Simulation summary

When a Zn atom (bonded to 2 O of the surface) of the adsorbed product of the step O-H* + O-ZnEt* → (O)2Zn* + C2H6 (earlier: ZnEt2 binds at O-H and loses Et as C2H6) on amorphous InGaZnO$_4$ with 6.9 OH groups/nm² (θ = 0.86 nm⁻²) is calculated with HSE06 ΔSCF on r2SCAN+rVV10 geometries (remark: its lab check passed, but had no case like this; one small patch, and a learned potential made the glass; the surface is metastable, as it has a lower form; its calibration, in a metal, may not carry over; the product may have lower forms), the binding energy E$_b$ of the zinc 2p3/2 level with respect to the vacuum level of the surface without adsorbates (calibrated to one measured line) is 1027.84 eV.